Simulation summary

trigonal Ta4Mo5 intermetallic (space group No. 164)
functional: EAM (force field)
modulus of rigidity (Hill average): 92.93 GPa
VRH-averaged elastic modulus E: 245.2 GPa
C11: 357.2 GPa
C12: 167.2 GPa
C13: 157.4 GPa
C33: 356.6 GPa

orthorhombic zirconium molybdenum silicide ZrMoSi2 (space group No. 26)
functional: HSE06
electronic DOS in a window of about ±0.4 eV centered on the Fermi energy: 0.446 states/eV per atom
maximum zone-centre vibrational frequency of the computational cell: 467.4 cm^-1

orthorhombic Y2In3Al3 intermetallic (space group No. 47)
functional: PBEsol
average volume per atom: 21.3 Å³/atom

CO2 (space group C2), -2% biaxial strain in the (001) plane
functional: HSE06+BSE
electron–hole binding energy of the lowest direct excitonic state: 1.730 eV
lowest bright exciton energy: 8.470 eV
589 nm refractive index with excitonic contributions included: 1.700
measured: unstrained CO2 (cubic): refractive index = 1.4 (at 589 nm, solid CO2)